compound	space group	method	D_calc [g/cm³]	energy relative to competing phases [meV/atom]	atomisation energy per atom [eV/atom]	density of states at the Fermi level [per eV per atom]
ScAg2In	Fm-3m	r2SCAN meta-GGA	8.14	-34	3.37	0.38